First-principles data

formula	symmetry	system	theory	remark	formation energy from the elements [eV/atom]
Ru$_{4}$Rh$_{2}$CoIrAl$_{8}$	Cmmm	-	WC	doubtful: it includes the strain energy of another functional's geometry	-0.80
LiScAs$_{2}$O$_{7}$	C2	-	SevenNet-0 (machine-learned potential)	-	-1.97
SnSi$_{4}$C$_{2}$Ge$_{3}$	Cm	-	revPBE	doubtful: it includes the strain energy of another functional's geometry	0.30
Ho2Ni7CdP3	I-4m2	-	PBE	-	-0.73
Pd$_{2}$Te$_{2}$SeS	Pm	-	PBE	-	-0.27
Sc$_{4}$Se$_{3}$Te$_{3}$	P2/m	-	PBE+D3(BJ)	-	-1.41
BaLaAlO$_{4}$	I4mm	-	PBEsol	-	-3.20
InSbSeTe2	-	sheet	PBEsol	doubtful: it includes the strain energy of another functional's geometry	-0.21